DFT-r2SCAN run on La-Ni-Ga compound LaNi₂Ga [R3̄m, #166] finished: lattice constant a = 4.170 Å, lattice constant c = 14.51 Å
SG4 run on Sc₃ZnAl₃Si₂ (scandium zinc aluminum silicide) [P6̄2m, #189], (101̄0) face, 17.4 Å film finished: work function = 3.29 eV
DFT (LDA) run on Nb2CN [P3m1] finished: density of states within about 0.4 eV of the Fermi level = 0.361 states/eV per atom
SOGGA run on GaAlCu₄Au₂Mg₈ [P2/m, #10] finished: density of states within about 0.4 eV of the Fermi level = 0.295 states/eV per atom